Calculated properties

| Compound | Case | Theory | Remark | Result |
|---|---|---|---|---|
| clean (-111) face of HfO2 in the monoclinic phase | Cl atom (in Cl3Si; bonded to Si) of the adsorbed product of the step SiCl3* → SiCl2* + Cl* (earlier: Si2Cl6 dissociates at its bond to SiCl3; SiCl3 = trichlorosilyl), surface coverage 0.76 nm⁻² | r²SCAN ΔSCF on r²SCAN+rVV10 geometries | its lab check passed, but had no case like this; the product may have lower forms | Cl 2p3/2 core ionization energy (relative to the vacuum level of the surface with no adsorbate, calibrated using one experimental peak) 204.30 eV |
| β-Si3N4(0001) with 6.0 OH and 6.0 NH per nm² | Cl atom (bonded to B; accepting 2 H bonds from O) of intact adsorbed BCl3, coverage 0.67 per nm² | HSE06 ΔSCF on r²SCAN+rVV10 geometries | its lab check passed, but had no case like this; the surface is metastable, as it has a lower form; a bond of the surface opens | Cl 2p3/2 core ionization energy (relative to the vacuum level of the surface with no adsorbate, calibrated using one experimental peak) 204.25 eV |
| clean (10-10) surface of wurtzite ZnO | Cl atom (in BCl2; bonded to B, and to Zn of the surface) of reacted BCl3 (split into BCl2 (on O and Zn) and Cl (on Zn)), surface coverage 0.75 nm⁻² | PBEsol ΔSCF on r²SCAN+rVV10 geometries | its lab check passed, but had no case like this; other products may be lower | Cl 2p3/2 core ionization energy (relative to the vacuum level of the surface with no adsorbate, calibrated using one experimental peak) 205.89 eV |
| Si0.5Ge0.5(100), with OH on each dimer's Si and H on its Ge, on alternate sides of the row | Cl atom (bonded to Hf; one of 4 alike) of intact adsorbed HfCl4, coverage 0.82 per nm² | HSE06 ΔSCF on r²SCAN+rVV10 geometries | its lab check passed, but had no case like this; one random arrangement of the alloy | Cl 2p3/2 core ionization energy (relative to the vacuum level of the surface with no adsorbate, calibrated using one experimental peak) 204.12 eV |
| W(110) (clean surface) | Cl atom (bonded to Si, and to W of the surface; one of 2 alike) of intact adsorbed Si(nPr)Cl3, surface coverage 0.88 nm⁻² | PBEsol ΔSCF on r²SCAN+rVV10 geometries | its lab check passed, but had no case like this; at best metastable, as a reacted form is lower | Cl 2p3/2 binding energy (referenced to the Fermi level, calibrated to one measured line) 200.40 eV |